LAK on r2SCAN geometries gives an O atom (bonded to 3 Ga at 1.83 to 1.94 Å) in amorphous InGaZnO_x (In/Ga/Zn molar ratio 1/4/1) (defect-free, quenched sample 8) (remark: such values missed their lab check; a learned potential made the glass) a nuclear quadrupole coupling constant C_Q of ¹⁷O of 5.52 MHz.

CCSD(T)//ωB97X-D3(BJ) predicts that the gas-phase electron-impact dissociative ionization Fe(CO)<sub>3</sub>(NH<sub>3</sub>) + e⁻ → NH<sub>3</sub>⁺ + Fe(CO)<sub>3</sub> + 2e⁻ (remark: not checked against measurements; some of this molecule's thresholds have a large triples correction; spin-contaminated) has a thermochemical threshold at 0 K of 11.55 eV.

ωB97M-V//r2SCAN+rVV10 gives SiMe3Cl adsorbed on AlN(10-10), with one OH on each top Al and one H on each top N (coverage 1.08 per nm², intact) (remark: not checked against measurements; the surface is metastable, as it has a lower form) an adsorbate binding energy E<sub>b</sub> (more negative = stronger binding) of -0.51 eV.

HSE06 on r2SCAN geometries gives an O atom (bonded to 1 Ga and 3 Zn; 3.12 Å from the defect) at an O vacancy with one H 2.4 Å away (charge -1; as H on metal; the missing O was bonded to 1 Ga and 3 Zn; the metals nearest to the vacant site are Zn at 1.6 Å, Ga at 1.8 Å, Zn at 2.0 Å, Zn at 2.5 Å and Zn at 3.5 Å) in amorphous Ga-Zn-O with Ga:Zn = 1:2 (remark: such values missed their lab check; a learned potential made the glass; metals trap two of the electrons, and in HSE06 such forms are almost never as stable as charge +1) a nuclear quadrupole coupling constant C_Q of ¹⁷O of -3.67 MHz.

r2SCAN meta-GGA predicts that interstitial O near the interface of SiO<sub>2</sub> on Si<sub>0.5</sub>Ge<sub>0.5</sub>(001) strained to Si (0.1 Å into the Si0.5Ge0.5 from interface 1, bonded to 2 Si at charge 0, bonded to 2 Si at charge -2) (remark: one site in one model; shallow levels aren't counted) has a thermodynamically stable charge state for all Fermi levels in the Si<sub>0.5</sub>Ge<sub>0.5</sub> gap of 0.00 e.

harmonic transition-state theory on optB88-vdW//rev-vdW-DF2 gives amidinate ligand loss Al(Me-amd)I2* → AlI<sub>2</sub>* + Me-amd* on mixed Al/Co-terminated CoAl(110) (Me-amd: N,N'-dimethylacetamidinate) (remark: the same calculation in rev-vdW-DF2 missed its lab check on barriers; close to its periodic image, so may depend on the cell's size; only an estimate, as no saddle converged; further bonds break past the saddle) a log10 of the reaction probability per gas-surface collision at 300 °C of -1.3.

DFT (PBEsol) predicts that Mn<sub>i</sub> migration in α-alumina (space group R-3c, rhombohedral) (path: the lowest for long-range travel within one plane, charge +1) (remark: a change of spin could lower the barrier; a rival form or path lies close; the supercell may bias an open shell's anisotropy; not checked against measurements) has a strain derivative of the migration barrier for biaxial strain in the (001) plane (tensile positive) of -171 meV/%, a min. dE_m/dε over orientations (uniaxial stress ∥ [100], tensile ε > 0) of -138 meV/% and a (∂E<sub>m</sub>/∂ε)_max over orientations, uniaxial stress along [100], tension positive of -10 meV/%.

PBE0-D3(BJ)//ωB97X-D3(BJ) predicts that the gas-phase protolysis TaH3Cp2 + HI → TaH3CpI + CpH (remark: the same calculation in ωB97M-V missed its lab check on transition metals' reaction enthalpies) has a ΔH of reaction at 298 K of 80.1 kJ/mol.

rev-vdW-DF2//r2SCAN+rVV10 gives the etch step (*NH)(*O)2SiF + HF(g) + NH3(g) → (*O)2SiF2···*NH2 + NH3(g) (HF adding across the Si-N back bond, with NH3 as the proton's relay; NH in place of one of the site's O neighbours) on hydroxylated low-cristobalite SiO<sub>2</sub>(101) with 4.9 non-geminal silanols per nm² (1.63 nm² cell) (remark: not checked against measurements) an energy change of reaction, separated reactants to products after desorption of -0.45 eV, a reaction energy with products still adsorbed, relative to the separated reactants of -1.03 eV and an energy of the desorbed gaseous product relative to its adsorbed state of 0.59 eV.

r2SCAN meta-GGA gives a defect pair of Te-site N and a vacant Te site (N<sub>Te</sub>–Va<sub>Te</sub>) in zinc telluride (space group F-43m, cubic) (charge +1, Cs symmetry, local vibrational mode: the 6th highest of 6 found about its light atoms, mostly of atoms other than the defect's N, in a phonon gap) (remark: its lab check passed, but had no case like this; the structure may be metastable in r2SCAN; further local modes may be missing) an isotopic shift in harmonic frequency on replacing the defect's ¹⁴N with ¹⁵N of -0.1 cm-1.

r2SCAN meta-GGA predicts that silicon on the gallium site near the interface of a-Al<sub>2</sub>O<sub>3</sub> on a-InGaZnO<sub>4</sub> (0.3 Å into the amorphous InGaZnO4 from interface 2, at a site bonded to 5 O, Fermi level at the VBM of amorphous InGaZnO4, against Si and α-Ga) (remark: one site in one model; not converged with the cell's size; not checked against measurements) has a defect formation energy in charge state +2 of -3.96 eV.

r2SCAN+rVV10//rev-vdW-DF2 gives the reaction MoI4* → MoI3* + I* on Mo(110) precovered with 14.3 Al per nm² (1.12 nm² cell) (remark: the same calculation in rev-vdW-DF2 missed its lab check on clean surfaces' barriers) an activation energy from the adsorbed reactant of 0.18 eV and an apparent activation barrier, referenced to the gas-phase reactant of -4.39 eV.